Simulation summary

According to rev-vdW-DF2, SnCdSe2 (P6_3mc, No. 186) has a min. optical phonon freq. at Γ (imag. as negative) of 16.40 cm-1. At the r2SCAN level, monoclinic indium germanate (biaxially strained by +1% in the (001) plane) shows a min. optical phonon freq. at Γ (imag. as negative) of 39.85 cm-1, a relative permittivity ε_r (electronic contribution, averaged over directions) of 3.601 and a direction-averaged n(0) of 1.898. According to SevenNet-0 (machine-learned potential), Cu2AlBS4 (I-4) (+1.6% biaxial strain in the (001) plane) has a min. optical phonon freq. at Γ (imag. as negative) of 80.15 cm-1. At the r2SCAN level, Nb6Cu3Ag (Amm2, No. 38) (biaxially strained by -0.75% in the (010) plane) shows a min. optical phonon freq. at Γ (imag. as negative) of 55.58 cm-1. At the PBEsol level, ZnTiGa2 (P4/mmm, No. 123) (keeping the MgTiGa2 lattice) shows a min. optical phonon freq. at Γ (imag. as negative) of 126.2 cm-1. At the PBEsol level, Ag10PtAu (Fmmm, No. 69) (biaxially strained by +3% in the (100) plane) shows a min. optical phonon freq. at Γ (imag. as negative) of 40.67 cm-1. According to HSE06, NbRuSi (P-6m2, No. 187) (biaxially strained by +2% in the (10-10) plane) has a min. optical phonon freq. at Γ (imag. as negative) of 126.2 cm-1. According to HSE06+D3(BJ), SnZr2S2Se4 (C2, No. 5) has a min. optical phonon freq. at Γ (imag. as negative) of 43.65 cm-1. According to r2SCAN, BaMgPdCd (R3m, No. 160) has a min. optical phonon freq. at Γ (imag. as negative) of 59.20 cm-1. At the MACE-MPA-0 (machine-learned potential) level, Hf3TiIn (Imm2, No. 44) shows a min. optical phonon freq. at Γ (imag. as negative) of 52.85 cm-1. At the rVV10 level, 2H-niobium diselenide (biaxially strained by +3% in the (0001) plane) shows a min. optical phonon freq. at Γ (imag. as negative) of 15.41 cm-1. At the PBEsol level, NbAu2 (I4/mmm, No. 139) shows a min. optical phonon freq. at Γ (imag. as negative) of 134.2 cm-1. According to MACE-MPA-0 (machine-learned potential), In3Al3P2Sb4 (P3m1, No. 156) (keeping the Ga3Al3P2Sb4 lattice) has a min. optical phonon freq. at Γ (imag. as negative) of 26.23 cm-1. According to SevenNet-l3i5 (machine-learned potential), BeMn4Se2Te3 (Cm, No. 8) (remark: not the ground state) has a min. optical phonon freq. at Γ (imag. as negative) of 34.22 cm-1. According to PBEsol, CsNaGe2F6 (Pm) has a min. optical phonon freq. at Γ (imag. as negative) of 37.50 cm-1, a relative permittivity ε_r (electronic contribution, averaged over directions) of 2.142 and a direction-averaged n(0) of 1.464. At the r2SCAN level, Zn2PCl2 (C2/m) shows a min. optical phonon freq. at Γ (imag. as negative) of -67.35 cm-1, a relative permittivity ε_r (electronic contribution, averaged over directions) of 4.997 and a direction-averaged n(0) of 2.235.